Computed values

Within r²SCAN, Sn2Ba [P-3m1, trigonal] is found to have a plasmonic quality −ε1/ε2 at 555 nm of 0.00, a reflectance at 555 nm of 48 %, a transmittance of daylight through a film 10 nm thick of 21 % and a contrast of the reflectance between polarisations at 555 nm of 8 points.